Calculations on a (10$\bar{1}$1) slab of Ni$_7$B$_3$ in P6$_3$mc (outermost layer B, subsurface 3 Ni and 2 Ni and, on the other side, outermost layer Ni, subsurface Ni$_4$B$_2$) with r2SCAN yield an averaged surface energy E$_{surf}$ of 2.50 J m⁻² and an average isotropic surface stress (positive = tensile) of 2.0 N/m.

With r2SCAN+rVV10, we obtain for a random alloy of ZnIn2Se2Te2 in I-4 an average volume per atom of 30.1 Å³ per atom.

Calculations on V$_\text{N}$ in spinel tritin tetranitride in Fd$\bar{3}$m (in equilibrium with the phases into which the crystal would decompose) with r2SCAN with HSE06 band edges yield a defect formation energy E^f for a mid-gap Fermi level of 0.56 eV.

With r2SCAN, we obtain for a (112) slab of LaRhAs in I4$_1$md (outermost layer Rh, subsurface La and, on the other side, outermost layer As, subsurface La) an averaged surface energy E$_{surf}$ of 0.99 J m⁻² and an average isotropic surface stress (positive = tensile) of 1.0 N/m.

Calculations on a (101) slab of Ba$_2$LuO$_4$ in I4/mmm (outermost layer a half layer of O, subsurface Ba) with r2SCAN yield an outward shift δz of outer O atoms with respect to mid-slab of -0.23 Å.

Calculations on Sn$_\text{In}$ in indium tellurate in P321 (site 3f at 0.71 0 0.5) with HSE06 yield a charge-state transition level (0/1+) referenced to the VBM of 3.06 eV and a charge-state transition level (0/1+) under the CBM of 0.03 eV.

With HSE06, we obtain for La$_\text{Ga}$ in La$_2$GaN$_3$ in C2/c a charge-state transition level (0/1+) referenced to the VBM of 0.58 eV, a charge-state transition level (0/1+) under the CBM of 2.05 eV, a charge-state transition level (2-/0) referenced to the VBM of 2.60 eV and a charge-state transition level (2-/0) under the CBM of 0.02 eV.

With r2SCAN with HSE06 band edges, we obtain for V$_\text{B}$ in YWB$_4$ in Pbam (site 4h at 0.21 0.81 0.5, in the growth that favours it most) (remark: further charges may be stable) a defect formation energy E^f for a mid-gap Fermi level of 2.21 eV.